{"formula": "clean RuAl(110) slab", "case": "Br atom (bonded to 2 Ru of the surface) of reacted SiBr4 (split into BrSi (on Ru), 2 × Br (on Al and Ru) and Br (on Ru)), areal coverage of 1.00 per square nanometer", "xc": "r2SCAN+rVV10", "remark": "other products may be lower", "shortest bond length Br-Ru (to the surface) [Å]": 2.51, "longest bond length Br-Ru (to the surface) [Å]": 2.57, "height above the adsorbate-free surface's top heavy atom [Å]": 2.2}